Relaxed structures from a DFT study of these cases:
- bulk tetragonal (P4mm) PbZr0.5Ti0.5O3; ordered alloy, stress-free
- bulk fcc Ir; stress-free
- a shorted capacitor of tetragonal (P4mm) PbZr0.5Ti0.5O3 (001) between Ir(001) electrodes; 17 cation planes thick, ending in (Zr,Ti)O2, ordered alloy, fcc Ir strained to fit the film, abrupt single-domain model

They can include metastable forms, forms that only their symmetry keeps from distorting, and reference structures, such as a clean host or a free molecule. Many lattices were held, and may come from another functional. Learned potentials proposed many of the starting structures, and made any amorphous part.

A periodic stack of film and electrode (20 Ir, 52 O, 16 Pb, 9 Ti and 9 Zr atoms), relaxed in r2SCAN+rVV10 with its third lattice vector free:
106
Lattice="5.6398 0 0 0 5.6398 0 -2.8199 -2.8199 45.3388" pbc="T T T"
Pb 0 0 0.018
Pb 2.82 2.82 0.018
O 1.362 1.458 1.617
O 4.278 1.458 1.617
O 1.362 4.182 1.617
O 4.278 4.182 1.617
Zr 2.82 0 1.89
Ti 0 2.82 1.97
O 0 2.82 3.743
O 2.82 0 3.893
Pb 0 0 4.239
Pb 2.82 2.82 4.239
O 1.362 1.458 5.837
O 4.278 1.458 5.837
O 1.362 4.181 5.837
O 4.278 4.181 5.837
Zr 2.82 0 6.115
Ti 0 2.82 6.192
O 0 2.82 7.963
O 2.82 0 8.122
Pb 0 0 8.465
Pb 2.82 2.82 8.465
O 1.362 1.458 10.063
O 4.278 1.458 10.063
O 1.362 4.181 10.063
O 4.278 4.181 10.063
Zr 2.82 0 10.341
Ti 0 2.82 10.419
O 0 2.82 12.189
O 2.82 0 12.348
Pb 0 0 12.69
Pb 2.82 2.82 12.69
O 1.362 1.458 14.287
O 4.278 1.458 14.287
O 1.362 4.181 14.287
O 4.278 4.181 14.287
Zr 2.82 0 14.565
Ti 0 2.82 14.642
O 0 2.82 16.412
O 2.82 0 16.572
Pb 0 0 16.914
Pb 2.82 2.82 16.914
O 1.362 1.458 18.512
O 4.278 1.458 18.512
O 1.362 4.181 18.512
O 4.278 4.181 18.512
Zr 2.82 0 18.79
Ti 0 2.82 18.869
O 0 2.82 20.638
O 2.82 0 20.798
Pb 0 0 21.141
Pb 2.82 2.82 21.141
O -1.362 1.458 22.739
O 1.362 1.458 22.739
O -1.362 4.181 22.739
O 1.362 4.181 22.739
Zr 2.82 0 23.017
Ti 0 2.82 23.096
O 0 2.82 24.866
O 2.82 0 25.025
Pb 0 0 25.366
Pb 2.82 2.82 25.366
O -1.358 -1.462 26.964
O 1.358 -1.462 26.964
O -1.358 1.462 26.964
O 1.358 1.462 26.964
Zr 2.82 0 27.24
Ti 0 2.82 27.327
O 0 2.82 29.113
O 2.82 0 29.237
Pb 0 0 29.557
Pb 2.82 2.82 29.557
O -1.36 -1.46 31.113
O 1.36 -1.46 31.113
O -1.36 1.46 31.113
O 1.36 1.46 31.113
Zr 2.82 0 31.44
Ti 0 2.82 31.447
Ir -1.38 -1.44 33.346
Ir 1.38 -1.44 33.346
Ir -1.38 1.44 33.346
Ir 1.38 1.44 33.346
Ir 0 0 35.181
Ir 2.82 0 35.216
Ir 2.82 2.82 35.181
Ir 0 2.82 35.27
Ir -1.412 -1.408 37.066
Ir 1.412 -1.408 37.066
Ir -1.412 1.408 37.066
Ir 1.412 1.408 37.066
Ir 2.82 0 38.915
Ir 0 0 39.004
Ir 0 2.82 38.969
Ir 2.82 2.82 39.004
Ir -1.423 -1.397 40.778
Ir 1.423 -1.397 40.778
Ir -1.423 1.397 40.778
Ir 1.423 1.397 40.778
O -1.47 -1.35 42.82
O 1.47 -1.35 42.82
O -1.47 1.35 42.82
O 1.47 1.35 42.82
Zr 0 2.82 42.974
Ti 2.82 0 43.167
O 2.82 0 44.93
O 0 2.82 44.984
